formula	space group	case	theory	remark	result	lab value
FeO	P4₂/mmc, no. 131	(112) slab	r²SCAN	-	E_surf 0.6 J m⁻²	-
AlMn₂Ge	P4/mmm, no. 123	-	r²SCAN	-	shear modulus of elasticity 70 GPa; modulus of elasticity 171 GPa	-
Ti₂HfC₃	Immm, no. 71	-	PBEsol+DMFT at 600 K with a fixed double counting, paramagnetic	-	PM-state E_gap (DMFT) 0.0 eV; ratio of the DMFT effective mass to the band mass 1.03; γ per formula unit (DMFT) 2.2 mJ/(mol K²); highest DMFT-calculated instantaneous local moment along the quantization axis 1.48 μB; largest long-time local moment (z component, paramagnetic DMFT) 0.03 μB	-
BiAsS₃	P-3m1, no. 164	-	r2SCAN+rVV10	-	mass density 5.37 g cm⁻³; energy relative to the most stable decomposition products 117 meV atom⁻¹; cohesive energy per atom 3.16 eV/atom	-
SnFr₄Te₄	I-42m, no. 121	(001) slab	r2SCAN+rVV10	-	ionization potential 3.9 eV	-
TaHf₁₂Sr₄TlO₃₂	P1, no. 1	-	HSE	-	formation enthalpy -3.4 eV/atom	-
Ni2MoSe5	P3m1	-	r2SCAN+rVV10	the magnetic order is undecided	net magnetization 0.0 μB/atom	-
Mg₃SiPN₅	P6₃mc, no. 186	-	r2SCAN+rVV10	-	net magnetization 0.0 μB/atom	-
ZrO₂	C2/m, no. 12	-	r²SCAN	-	shear modulus of elasticity 48 GPa; modulus of elasticity 133 GPa	ZrO2 (monoclinic, P21/c): shear modulus 97 GPa (polycrystal, extrapolated to zero porosity); ZrO2 (phase not stated): Young's modulus 200 GPa (structural ceramic)
CuNiSc₂	Amm2, no. 38	(110) slab, no spin	r²SCAN	-	E_surf 1.4 J m⁻²	-
LaMnCoSi2	P4/nmm	-	r2SCAN with spin-orbit coupling in second variation	-	r2SCAN orbital moment on the atom with the largest magnetic moment 0.007 μB	-
SnCoNiO₅	Cc, no. 9	-	r2SCAN+U+rVV10	-	mass density 6.18 g cm⁻³; energy relative to the most stable decomposition products 151 meV atom⁻¹	-
LaSc2NbS6	P-1	-	r2SCAN+rVV10	-	net magnetization 0.0 μB/atom	-
MnYGe	P4/nmm, no. 129	-	r²SCAN	-	max. atomic moment 3.78 μB; saturation magnetization 0.00 T; unsigned degree of spin polarisation at EF 0.00 %; energetic preference for ferromagnetism over the lowest-lying alternative ordering -114.7 meV per magnetic atom	-
OsRu₃LaNaAs₄	P2, no. 3	-	r²SCAN	-	net magnetization 0.0 μB/atom	-
Be₄KP₃	P4/mmm, no. 123	-	HSE	-	calculated electronic band gap 1.3 eV	-
CuCoVTiCa	P4/nmm, no. 129	-	r²SCAN	-	net magnetization 0.0 μB/atom	-
B₆P	R-3m, no. 166	(01-15) slab	r²SCAN	may be polar	E_surf 3.4 J m⁻²	-
Cr2Se3S	Pm	-	r2SCAN+rVV10	-	max. atomic moment 2.53 μB; saturation magnetization 0.45 T; unsigned degree of spin polarisation at EF 51 %; energetic preference for ferromagnetism over the lowest-lying alternative ordering 9 meV per magnetic atom	-
Cr₈Cd₃GeS₁₆	P-4m2, no. 115	(110) slab	r²SCAN	-	E_surf 0.8 J m⁻²	-
TiW4Si3	I4/mcm	-	r²SCAN	-	bulk modulus 261 GPa	-
GaCuSe₂	P-4m2, no. 115	(001) slab	r²SCAN	-	E_surf 0.4 J m⁻²	-
V₃Se₅	C2/m, no. 12	-	r2SCAN+rVV10	-	max. atomic moment 1.98 μB; saturation magnetization 0.36 T; unsigned degree of spin polarisation at EF 100 %; energetic preference for ferromagnetism over the lowest-lying alternative ordering 18 meV per magnetic atom	-
AlIn₂AsP₂	P1, no. 1	-	r2SCAN+rVV10	-	formation enthalpy -0.5 eV/atom	-